DFT results

PBEsol run on MnFeCo4Ga2 [R3m] finished: N(E) within ~0.4 eV of E_F = 0.568 states/eV per atom, near-E_F spin polarization = 28.24 %, maximum local spin moment = 2.787 Bohr magnetons
PBEsol run on LaY₃Zn₃Ga [#160], R3m order with 25% unlike pairs finished: ΔE_f = -0.40 eV atom⁻¹
HISS run on Y₃Ni₄Pb₄ [#71] finished: V/N = 20.4 Å3/atom
PBEsol run on Ti5In4Si [P4/mmm] finished: V/N = 17.6 Å3/atom
SCAN+rVV10 run on KScSiSe₂S₂ [#4], on the lattice of KYSiSe2S2 finished: calculated direct band gap = 2.218 eV
r2SCAN run on Cu₂PbSeTe₂ [#36] finished: N(E) within ~0.4 eV of E_F = 0.641 states/eV per atom
vdW-DF-cx run on W₃S₂Se₂Te₂ [#156], -2% biaxial strain in the (0001) plane (remark: doubtful: the gap is so narrow that the bands may be crossed or inverted) finished: calculated direct band gap = 0.442 eV
LDA run on HfO3 [Cmcm] finished: V/N = 11.3 Å3/atom